DFT results

c-BN, native boron interstitial, charge +2, spin 1/2, about C3v symmetry, nucleus: N with 5 B at 1.48 to 1.71 Å, 1.48 Å from the atom with the most spin, mean of 3 alike by DD-PBE0 on HSE06 geometries (remark: this charge is never the stable one) → ¹⁴N Fermi contact hyperfine constant 6.38 MHz, ¹⁴N dipolar HFCC A_dip (A∥ = A_iso + 2A_dip) 2.48 MHz, CQ(¹⁴N) -1.11 MHz, N↑ − N↓ in the atom's Voronoi cell 0.041 electrons
Si2N2O [Cmc21], vacancy of O, charge +1, spin 1/2, about Cs symmetry, nucleus: N with 3 Si at 1.70 to 1.75 Å, 1.7 Å from the atom with the most spin, mean of 2 alike by DD-PBE0 on HSE06 geometries (remark: this charge is never the stable one) → ¹⁴N Fermi contact hyperfine constant 17.0 MHz, ¹⁴N dipolar HFCC A_dip (A∥ = A_iso + 2A_dip) 2.63 MHz, CQ(¹⁴N) -2.29 MHz, N↑ − N↓ in the atom's Voronoi cell 0.051 electrons
wurtzite GaN, titanium substitutional on gallium, charge 0, spin 1/2, about Cs symmetry, nucleus: N with 3 Ga at 1.94 Å and 1 Ti at 2.04 Å, 2.04 Å from the atom with the most spin by DD-PBE0 on HSE06 geometries → ¹⁴N Fermi contact hyperfine constant -3.63 MHz, ¹⁴N dipolar HFCC A_dip (A∥ = A_iso + 2A_dip) 0.80 MHz, CQ(¹⁴N) -1.47 MHz, N↑ − N↓ in the atom's Voronoi cell 0.019 electrons
β-Si3N4 [P6_3/m, #176], tantalum interstitial, charge +3, spin 1, about S6 symmetry, nucleus: N with 3 Si at 1.69 to 1.74 Å, 4.47 Å from the atom with the most spin, mean of 6 alike by PBEsol on HSE06 geometries → ¹⁴N Fermi contact hyperfine constant 0.66 MHz, ¹⁴N dipolar HFCC A_dip (A∥ = A_iso + 2A_dip) 0.17 MHz, CQ(¹⁴N) -2.22 MHz, N↑ − N↓ in the atom's Voronoi cell 0.004 electrons
2H-AlN, complex formed by the aluminum vacancy and an oxygen substitutional on nitrogen, charge -1, spin 1/2, about C1 symmetry, nucleus: N with 3 Al at 1.86 to 1.88 Å, with the most spin by HSE → ¹⁴N Fermi contact hyperfine constant 29.4 MHz, ¹⁴N dipolar HFCC A_dip (A∥ = A_iso + 2A_dip) 36.7 MHz, CQ(¹⁴N) 5.37 MHz, η 0.03, N↑ − N↓ in the atom's Voronoi cell 0.809 electrons, s-orbital spin population in the atom's PAW sphere 0.020 electrons